LAK on r2SCAN geometries run on InGaZnO4 in the amorphous state, O atom (bonded to 1 In and 3 Zn; 3.54 Å from the defect) at an O vacancy (charge +2; the missing O was bonded to 2 Ga and 1 Zn; nearest metals Zn at 1.8 Å, Ga at 2.2 Å, Ga at 2.3 Å, Zn at 2.9 Å and Zn at 3.4 Å) (remark: such values missed their lab check; a learned potential made the glass) finished: ¹⁷O quadrupolar coupling constant C_Q = 3.05 MHz